## InGaAl2N4 (space group P-42m)
GW (G₀W₀@PBE) results
calculated energy band gap: 2.85 eV

## Ce3ZrO8 (space group C2/m, #12)
hybrid DFT (HSE06) results
calculated energy band gap: 3.66 eV